According to LDA, ordered Na₀.₅Rb₀.₅O in #44 has a hole mass (harmonic mean over directions) of 4.410 m_e.

According to LDA, LuCN₂F in #63 has a bulk modulus of 114 GPa.